Calculated properties

At the r2SCAN+D3(BJ) level, trigonal WReSe<sub>3</sub>Te (P3m1, #156) (under an applied pressure of 6 GPa) shows a cell volume per atom of 19.9 Å³/atom.
According to PBE, orthorhombic ordered TaSi<sub>0.5</sub>Ge<sub>0.5</sub> (Pmmm, #47) has a calculated E<sub>gap</sub> of 0.00 eV.
At the PBEsol level, triclinic SiO<sub>2</sub> (P1, #1) (-3.6% biaxial strain parallel to (001), zero out-of-plane strain) shows a mean nearest-neighbour (NN) spacing of 1.615 Å, a shortest Si nearest-neighbour distance of 1.602 Å and a largest Si–ligand distance in the first coordination shell of 1.642 Å.
At the MACE-MPA-0 (machine-learned potential) level, trigonal YScAlN<sub>3</sub> (P3m1, #156) shows an elastic stiffness coefficient c<sub>44</sub> of 115.7 GPa, a Poisson's ratio (Voigt–Reuss–Hill average) of 0.247, a polycrystalline P-wave velocity of 8.394 km/s, a transverse wave speed c<sub>T</sub> in a polycrystalline solid of 4.866 km/s and a Θ<sub>D</sub> (elastic) of 712.3 K.
According to PBE, tetragonal Cr<sub>2</sub>CN (P4/mmm, #123) (remark: not the ground state) has a B<sub>0</sub> of 242 GPa.
At the LDA level, rhombohedral ordered Sc<sub>0.4</sub>In<sub>0.2</sub>Al<sub>0.4</sub>N (R-3m, #166) (uniaxial strain ∥ [0001]: +1%) shows a calculated minimum vertical band gap of 2.139 eV.
According to PBE, rhombohedral NaLi<sub>6</sub>BiO<sub>6</sub> (R-3m, #166) has a calculated minimum vertical band gap of 1.401 eV.
According to revTPSS, orthorhombic ordered Ge<sub>0.0625</sub>Si<sub>0.9375</sub> (Amm2, #38) (+1.5% biaxial strain parallel to (010), zero out-of-plane strain) has a calculated minimum vertical band gap of 0.576 eV.
According to LDA, AuGaSSe (P3m1) (on the lattice of AuAlSSe) has a density of states N(E) averaged over approximately E<sub>F</sub> ± 0.2 eV of 0.213 states/eV per atom and an average Fermi velocity of 3.040 10⁵ m/s.
According to PBEsol, trigonal Al<sub>2</sub>GaAs<sub>3</sub> (P3m1, #156) has a cell volume per atom of 22.9 Å³/atom.
According to r2SCAN, 2H-SiC (P6<sub>3</sub>mc, #186) (+1.5% biaxial strain parallel to (0001), zero out-of-plane strain) has a hole eff. mass (directional harmonic avg.) of 0.576 m_0, an elastic strain energy of 8.971 meV per atom and a mean in-plane normal stress in the tension-positive convention of 8.971 GPa. When unstrained SiC (6H, P63mc) is measured, the hole mass is 1 m_e (single overall value).
At the PBE level, hexagonal ordered Mg<sub>0.5</sub>Zn<sub>0.5</sub>Se (P6<sub>3</sub>mc, #186) shows a calculated E<sub>gap</sub> of 1.55 eV.